| compound | system | theory | remark | isotropic ¹⁷⁷Hf hyperfine coupling a [MHz] | axial ¹⁷⁷Hf hyperfine coupling b (A∥ = a + 2b) [MHz] |
|---|---|---|---|---|---|
| monoclinic HfO2 | iron interstitial, charge +2, spin 2, about Ci symmetry, nucleus: Hf with 7 O at 2.04 to 2.22 Å, 2.99 Å from the atom with the most spin, mean of 2 alike | r²SCAN on HSE06 geometries | hardly checked against measurements for such a metal; the isotropic part lacks core polarization | 1.00 | 0.08 |